compound, case, method, remark, quadrupole coupling C_Q of ⁷¹Ga [MHz], field-gradient asymmetry η
amorphous In-Ga oxide (In:Ga = 1:2), "Ga atom (with a share of the trapped electrons; neighbours O at 1.87, 1.92 and 1.95 Å; nearest metal Ga at 2.49 Å; 3.81 Å from the defect) at interstitial H (charge -1; as a hydroxyl; nearest metals Ga at 2.4 Å, In at 2.6 Å, Ga at 2.7 Å, Ga at 2.8 Å and Ga at 3.1 Å)", r2SCAN, "such values missed their lab check; a learned potential made the glass; metals trap two of the electrons, and in HSE06 such forms are almost never as stable as charge +1; includes a lasting rearrangement of the glass", -30.9, 0.42